Formula & Case & Theory & Remark & FS segregation energy with the solute in its most stable site on either fracture surface, substitutional site in bulk Cu as zero (negative = bound) [eV] \\
\hline
W at the Σ27 (115) symmetric tilt grain boundary (tilt axis [1-10]) in fcc Cu & 1.00 nm² per solute atom & r2SCAN & not checked against measurements & -0.23 \\